DFT results

r²SCAN predicts that a neutral vacancy on the Te sublattice in Ge₂STe [Cc] (32-atom cell, from the pure elements) (remark: doubtful: it includes the strain energy of another functional's geometry) has a formation energy of 1.39 eV.